compound & system & functional & remark & adsorption energy before reaction (negative if bound) [eV] & E(separated products) − E(separated reactants) [eV] & energy change from the separated reactants to the separated products, at the energetically preferred site found [eV] & pre-desorption reaction energy, from separated reactants to adsorbed products [eV] \\
\hline
SiO2(101) surface (α-cristobalite) bearing 4.9 OH/nm² as single silanols & reaction O-Ni(dmamp)* + H2O → O-Ni(OH)* + Hdmamp (co-reactant's ligand exchange; following O-H* + Ni(dmamp)2 → O-Ni(dmamp)* + Hdmamp; the grafted Ni is bonded to one O and one OH of the surface; dmamp = 1-dimethylamino-2-methyl-2-propoxo), surface supercell of 1.63 nm² & HSE06-D3(BJ)//r2SCAN+rVV10 & not checked against measurements; its electronic state is in doubt; the reference surface isn't in its lowest form; the reference surface relaxed to a lower form & -0.36 & 1.25 & 0.98 & -0.06 \\